Compound  Symmetry  Case  Theory  Remark  Result
AsO$_8$Sc$_2$V  I$\bar{4}$m2  -  PBEsol  -  static permittivity 15.2
vysotskite (palladium(II) sulfide)  P4$_2$/m  Bi$_{Pd}$ (site 3 of 3), substitution level 1/16  HSE06  doubtful: it includes the strain energy of another functional's geometry  substitution energy 1.46 eV
Nb2Te3  P21/m  (010) surface, 5.4 Å film  HSE06  -  theoretical smallest direct gap 0.758 eV
CrAu8Ag2  P-1  (010) surface, 9.8 Å film  HISS  not the ground state; doubtful  density of states within about 0.2 eV of the Fermi level 0.193 states/eV per atom
Ti2RhPtCu2Al2  P-4m2  -  PBEsol  -  density of states within about 0.4 eV of the Fermi level 0.562 states/eV per atom
rubidium calcium trichloride  P4/mbm  (1 0 0) surface plane, d$_{slab}$ = 7.4 Å  HSE06  -  ionization energy 7.87 eV
Al$_2$GaY  P4/mmm  -  r2SCAN  -  lattice constant a 4.216 Å; lattice constant c 4.284 Å
ordered HgSe$_{0.25}$S$_{0.75}$  Cm  -  LDA  -  theoretical band gap 0.00 eV
Nb4SnC2P  P-6m2  Bi substituting for Sn, 1 in 4  r2SCAN+SOC  -  substitution energy 0.94 eV
Al$_3$Sc$_5$  I4/mmm  (1 0 0) surface plane, d$_{slab}$ = 10.9 Å  LDA  -  work function 3.56 eV
AuCoK$_2$O$_4$  Amm2  (0 1 0) surface plane, d$_{slab}$ = 6.6 Å  HSE06  -  largest spin moment on one atom 1.743 μB
Ba2CaF6  Immm  -  r2SCAN+SOC  doubtful: it includes the strain energy of another functional's geometry  energy of formation -4.16 eV/atom
Bi$_2$O$_9$Si$_3$  P6$_3$/m  K$_{Bi}$, substitution level 1/4  mBEEF  doubtful: it includes the strain energy of another functional's geometry  substitution energy 1.49 eV
HfZr5Ga2O2  Amm2  -  HSEsol+SOC  doubtful: it includes the strain energy of another functional's geometry  energy of mixing from Zr3GaO and Hf3GaO in the Cmcm structure -0.658 meV/atom
Au$_4$In$_3$Sb$_4$Sn  Cm  -  PBEsol  -  density of states within about 0.4 eV of the Fermi level 0.387 states/eV per atom
CSi$_6$Sn  I2$_1$2$_1$2$_1$  -  r2SCAN  -  energy of formation 0.21 eV/atom